Simulation summary

Compound; Symmetry; Case; Functional; Isotropic ¹⁷O hyperfine constant A_iso [MHz]; ¹⁷O axial hyperfine parameter b with A∥ = a + 2b [MHz]; Quadrupolar coupling constant χ of oxygen-17 [MHz]; net unpaired spin inside the atomic Voronoi polyhedron [electrons]
α-quartz silicon(IV) oxide; P3221; Cr substituting for Si, charge 0, spin 1, about C2 symmetry, nucleus: O with 1 Si at 1.62 Å and 1 Cr at 1.74 Å, 1.74 Å from the atom with the most spin, mean of 2 alike, the higher in isotropic coupling's size of 2 such; DD-PBE0 on HSE06 geometries; 2.11; 3.20; -4.55; 0.031